Computed values

| Compound | Symmetry | Case | Theory | Remark | Result |
|---|---|---|---|---|---|
| rutile SnO2 | P42/mnm | Ge substituting for O, 25% Ge | PBEsol | doubtful | real part of the complex refractive index at 589 nm 2.716 |
| Hf2In4Ga | P4/mbm | neutral Ga self-interstitial (Ga(i)), 28-atom supercell | r²SCAN | doubtful | real part of the complex refractive index at 589 nm 3.783 |
| LiRhSe2 | P-3m1 | - | SCAN | doubtful: the k-mesh, or the interpolation on it, may be too coarse | real part of the complex refractive index at 589 nm 4.026; extinction coefficient κ (λ = 193 nm) 1.748 |
| CaSb | P6_3/mmc | - | PBEsol | doubtful | real part of the complex refractive index at 589 nm 1.758; extinction coefficient κ (λ = 589 nm) 0.881 |
| Rh6CoNiAl8 | I4/mmm | - | v2-sregTM | doubtful | real part of the complex refractive index at 589 nm 2.862 |
| In2AlAsSb2 | P1 | - | HSE12 | doubtful | real part of the complex refractive index at 589 nm 3.955 |
| Hf2As | P4/nmm | - | MS-B86bl | - | real part of the complex refractive index at 589 nm 3.362; real part of the complex refractive index at 193 nm 1.891; extinction coefficient κ (λ = 193 nm) 2.503 |